First-principles data

Formula  Symmetry  System  Method  Calculated electronic gap between occupied and empty levels [eV]
In4NP2As  Pm  neutral In vacancy (site 1 of 4), 32-atom cell  PBEsol  0.000